{"compound": "Zr2MoFe3 intermetallic", "space_group": "R-3m, #166", "system": "Ti atom occupying a Zr lattice site (Ti_{Zr}), 1/12 substitution", "method": "N12", "N(E) within ~0.4 eV of EF [states/eV per atom]": 1.130, "spin polarization around the Fermi energy [%]": -0.09, "net spin magnetization integrated over the cell [Bohr magnetons]": 0.258, "max. atomic spin moment ms [Bohr magnetons]": 1.574}
{"compound": "SrHf3N4", "space_group": "P63/mmc", "system": "As substituting for N (6-fold site), 1 in 24", "method": "DFT (PBEsol)", "N(E) within ~0.4 eV of EF [states/eV per atom]": 0.233}
{"compound": "Co2Ni5Pt3Cu6", "space_group": "P1", "method": "hybrid DFT (HSE06)", "N(E) within ~0.4 eV of EF [states/eV per atom]": 0.260, "spin polarization around the Fermi energy [%]": -14.77, "max. atomic spin moment ms [Bohr magnetons]": 2.286}
{"compound": "Sc2Cu2Zn3", "space_group": "C2/m", "system": "Al substituting for Zn (12-fold site), 1 in 12", "method": "HSE03", "N(E) within ~0.4 eV of EF [states/eV per atom]": 0.494}
{"compound": "MgY2Ag intermetallic", "space_group": "Fm-3m, #225", "system": "Pt atom occupying an Ag lattice site (Pt_{Ag}), 1/8 substitution", "method": "hybrid DFT (HSE06)", "N(E) within ~0.4 eV of EF [states/eV per atom]": 0.663}
{"compound": "Mg3TaIr4 intermetallic", "space_group": "P4/mmm, #123", "method": "DFT (PBEsol)", "N(E) within ~0.4 eV of EF [states/eV per atom]": 0.254}
{"compound": "MgSc3S", "space_group": "Pm-3m", "method": "optB88-vdW", "N(E) within ~0.4 eV of EF [states/eV per atom]": 0.944}
{"compound": "calcium copper oxide (CaCu7O12)", "space_group": "Im-3, #204", "system": "neutral N interstitial (N_{i}), calculated in a cell of 40 atoms", "method": "HISS", "N(E) within ~0.4 eV of EF [states/eV per atom]": 0.148}
{"compound": "Au8Sn intermetallic", "space_group": "I4/mmm, #139", "system": "Bi atom occupying a Sn lattice site (Bi_{Sn}), 1/8 substitution", "method": "MS1", "N(E) within ~0.4 eV of EF [states/eV per atom]": 0.326}
{"compound": "Mg7Sc intermetallic", "space_group": "Fm-3m, #225", "system": "Hf atom occupying a Sc lattice site (Hf_{Sc}), 1/8 substitution", "method": "optPBE-vdW", "N(E) within ~0.4 eV of EF [states/eV per atom]": 0.743}
{"compound": "Zr3TiRh4 intermetallic", "space_group": "P4/mmm, #123", "method": "r²SCAN+SOC", "N(E) within ~0.4 eV of EF [states/eV per atom]": 0.994}
{"compound": "Mn2Fe2Co intermetallic", "space_group": "I4/mmm, #139", "method": "HSEsol", "N(E) within ~0.4 eV of EF [states/eV per atom]": 0.394, "spin polarization around the Fermi energy [%]": -41.42, "max. atomic spin moment ms [Bohr magnetons]": 3.633}
{"compound": "barium scandium tantalum oxide (Ba3Sc2TaO9)", "space_group": "P-3m1, #164", "system": "neutral antisite Ba on the Sc sublattice (Ba_{Sc}), calculated in a cell of 30 atoms", "method": "hybrid DFT (HSE06)", "N(E) within ~0.4 eV of EF [states/eV per atom]": 0.234}
{"compound": "Mn3PtNi4 intermetallic", "space_group": "Cmmm, #65", "system": "Ag atom occupying a Pt lattice site (Ag_{Pt}), 1/4 substitution", "method": "DFT (r2SCAN)", "N(E) within ~0.4 eV of EF [states/eV per atom]": 0.625, "spin polarization around the Fermi energy [%]": -34.73, "net spin magnetization integrated over the cell [Bohr magnetons]": 56.63, "max. atomic spin moment ms [Bohr magnetons]": 3.834}
{"compound": "tantalum tungsten carbide (Ta5WC6)", "space_group": "C2/m, #12", "system": "Ge atom occupying a C lattice site (Ge_{C}) (next to 4 Ta and 2 W), 1/18 substitution", "method": "DFT (PBEsol)", "N(E) within ~0.4 eV of EF [states/eV per atom]": 0.364}
{"compound": "TaMoN", "space_group": "P4/nmm", "method": "DFT-LDA", "N(E) within ~0.4 eV of EF [states/eV per atom]": 0.288}